Simulation summary

Compound; System; Theory; Remark; non-specularity 1 − p of electron scattering (0 if specular); Resistivity size-effect coefficient per surface, Δρ × t, thick-film limit [μΩ cm nm]
fcc Rh(111) roughened by a two-layer-high mound of about one monolayer of its own atoms; slab supercell with a 100 Å² surface area per side; LAK + Boltzmann transport; the same calculation in r2SCAN missed its lab check; 0.957; 4.96